Computed values

formula, system, functional, remark, result
gaseous BCl(OH2), name: aquachloroboron, r2SCAN-D4//ωB97X-D3(BJ), not checked against measurements, vertical IE 9.94 eV; adiabatic ionisation potential (AIP) 6.92 eV; vertical first electron affinity 0.41 eV
gaseous Hf(NMe2)3(OEt), name: tris(dimethylamido)(ethoxo)hafnium, ωB97M-V//ωB97X-D3(BJ), not checked against measurements, vertical IE 7.71 eV; adiabatic ionisation potential (AIP) 6.99 eV
gaseous Y(iPr-fmd)2, "name: bis(N,N'-diisopropylformamidinato)yttrium", r2SCAN-D4//ωB97X-D3(BJ), not checked against measurements, vertical IE 4.49 eV; adiabatic ionisation potential (AIP) 4.05 eV
gaseous HfCpF, name: (cyclopentadienyl)fluorohafnium, B2GP-PLYP-D3(BJ)//ωB97X-D3(BJ), "not checked against measurements; not a one-electron transition, so may not be a spectrum's first strong band", vertical IE 6.93 eV
gaseous Ni(CO)2(PMe3), name: dicarbonyl(trimethylphosphine)nickel, ωB97M-V//ωB97X-D3(BJ), not checked against measurements; the double hybrid and the other functionals disagree, vertical IE 7.08 eV; adiabatic ionisation potential (AIP) 6.41 eV; vertical first electron affinity 0.09 eV; adiabatic electron affinity 0.26 eV; VDE (anion) 0.41 eV
gaseous Fe(CO)4, name: tetracarbonyliron, ωB97M-V//ωB97X-D3(BJ), not checked against measurements; a ground state's spin is unsure, vertical IE 7.89 eV
gaseous BaBr, name: barium monobromide, ωB97M-V//ωB97X-D3(BJ), not checked against measurements, vertical IE 4.88 eV; adiabatic ionisation potential (AIP) 4.90 eV; vertical first electron affinity 0.98 eV; adiabatic electron affinity 1.06 eV; VDE (anion) 1.03 eV
gaseous SbCl2(SMe), name: dichloro(methanethiolato)antimony, B2GP-PLYP-D3(BJ)//ωB97X-D3(BJ), not checked against measurements, vertical IE 9.42 eV; adiabatic ionisation potential (AIP) 8.96 eV; vertical first electron affinity 0.33 eV; adiabatic electron affinity 1.68 eV; VDE (anion) 2.94 eV
gaseous Se(NEtMe)(OH), name: (ethylmethylamido)(hydroxo)selenium, ωB97M-V//ωB97X-D3(BJ), not checked against measurements, vertical IE 8.56 eV; adiabatic electron affinity 0.23 eV; VDE (anion) 2.03 eV
gaseous HfHCl2, name: dichlorohydridohafnium, B2GP-PLYP-D3(BJ)//ωB97X-D3(BJ), not checked against measurements, vertical IE 7.97 eV; adiabatic ionisation potential (AIP) 7.56 eV; vertical first electron affinity 1.02 eV; adiabatic electron affinity 1.06 eV; VDE (anion) 1.15 eV
gaseous In(NMe2)2, name: bis(dimethylamido)indium, B2GP-PLYP-D3(BJ)//ωB97X-D3(BJ), not checked against measurements, vertical IE 7.12 eV; vertical first electron affinity 1.54 eV; adiabatic electron affinity 2.00 eV; VDE (anion) 2.19 eV
gaseous AuBr, name: gold monobromide, ωB97M-V//ωB97X-D3(BJ), "not checked against measurements; includes a large, rough spin-orbit shift", vertical IE 9.67 eV; adiabatic ionisation potential (AIP) 9.66 eV